Crystal & Space group & System & Theory & Bader charge on Fe for defect charge state q = 0 [e] & Bader charge on Fe for defect charge state q = -1 [e] & Bader charge on Fe for defect charge state q = -2 [e] \\
\hline
diamond-cubic Ge & Fd-3m & point defect Fe_Ge & r2SCAN & 0.43 & 0.33 & 0.16 \\